DFT results

Ti2Rh2GaAl (P-6m2)
functional: HSE
remark: without LO-TO splitting
highest Γ-point phonon frequency: 336 cm⁻¹

AlB$_{4}$Sb$_{3}$As$_{2}$ (R3m)
functional: PET-MAD-S 1.6 (machine-learned potential)
remark: without LO-TO splitting
highest Γ-point phonon frequency: 657 cm⁻¹

InAuCu (Imma)
functional: PET-OMat-S (machine-learned potential)
remark: without LO-TO splitting
highest Γ-point phonon frequency: 209 cm⁻¹

PtW$_{8}$ (I4/mmm)
functional: SevenNet-l3i5 (machine-learned potential)
remark: without LO-TO splitting
highest Γ-point phonon frequency: 193 cm⁻¹

Cu2Sn3GeTe6 (C2/m)
functional: PET-OMAD-S (machine-learned potential)
remark: without LO-TO splitting
highest Γ-point phonon frequency: 152 cm⁻¹

Sc2CoGa (P4/mmm)
functional: GGA-PBEsol
remark: without LO-TO splitting
highest Γ-point phonon frequency: 278 cm⁻¹

VMo8 (I4/mmm)
functional: LDA
remark: without LO-TO splitting
highest Γ-point phonon frequency: 285 cm⁻¹

Mo$_{2}$Ta$_{3}$CN$_{4}$ (P3m1)
functional: PET-OMat-S (machine-learned potential)
remark: without LO-TO splitting
highest Γ-point phonon frequency: 690 cm⁻¹

HgAg$_{2}$SiS$_{2}$Se$_{2}$ (C2)
functional: PET-MAD-S 1.6 (machine-learned potential)
remark: without LO-TO splitting
highest Γ-point phonon frequency: 489 cm⁻¹

Ni2Ir4GaAl (P4/mmm)
functional: GGA-PBEsol
remark: without LO-TO splitting
highest Γ-point phonon frequency: 344 cm⁻¹

TaNa$_{2}$CsSe$_{4}$ (I$\bar{4}$2m)
functional: r²SCAN
remark: without LO-TO splitting
highest Γ-point phonon frequency: 275 cm⁻¹

PbZr$_{4}$SiN$_{2}$ (P2/m)
functional: HSE
remark: without LO-TO splitting
highest Γ-point phonon frequency: 560 cm⁻¹

Cu$_{4}$CaSb$_{2}$ (P4$_{2}$/mnm)
functional: PET-MAD-S 1.6 (machine-learned potential)
remark: without LO-TO splitting
highest Γ-point phonon frequency: 211 cm⁻¹

Ir2Ge3 (C2/c)
functional: PET-OMat-S (machine-learned potential)
remark: without LO-TO splitting
highest Γ-point phonon frequency: 292 cm⁻¹

Sb$_{8}$O$_{8}$Te$_{3}$S (P4/mmm)
functional: MACE-MPA-0 (machine-learned potential)
remark: without LO-TO splitting
highest Γ-point phonon frequency: 417 cm⁻¹

Mg4Au3Ga (R-3m)
functional: PET-OMAD-S (machine-learned potential)
remark: without LO-TO splitting
highest Γ-point phonon frequency: 252 cm⁻¹

SrS$_{3}$ (P$\bar{4}$2$_{1}$m)
functional: AM05
remark: without LO-TO splitting
highest Γ-point phonon frequency: 448 cm⁻¹

ZrTaCoSi2 (I-4m2)
functional: SevenNet-l3i5 (machine-learned potential)
remark: without LO-TO splitting
highest Γ-point phonon frequency: 460 cm⁻¹

Co$_{7}$Ru (P$\bar{6}$m2)
functional: SevenNet-l3i5 (machine-learned potential)
remark: without LO-TO splitting
highest Γ-point phonon frequency: 315 cm⁻¹

C$_{12}$H$_{10}$Cl$_{2}$ZnN$_{2}$O$_{4}$ (P$\bar{1}$)
functional: SevenNet-l3i5+D3(BJ) (machine-learned potential)
remark: without LO-TO splitting
highest Γ-point phonon frequency: 3200 cm⁻¹

NaAl2TaO6 (R-3)
functional: MACE-MPA-0 (machine-learned potential)
remark: without LO-TO splitting
highest Γ-point phonon frequency: 845 cm⁻¹

Ca3TaO6 (C2/m)
functional: MACE-MPA-0 (machine-learned potential)
remark: without LO-TO splitting
highest Γ-point phonon frequency: 676 cm⁻¹

Cd$_{8}$SeTe$_{7}$ (Pmm2)
functional: MACE-MPA-0 (machine-learned potential)
remark: without LO-TO splitting
highest Γ-point phonon frequency: 163 cm⁻¹

Ge$_{13}$C$_{3}$ (R3m)
functional: PET-MAD-S 1.6 (machine-learned potential)
remark: without LO-TO splitting
highest Γ-point phonon frequency: 700 cm⁻¹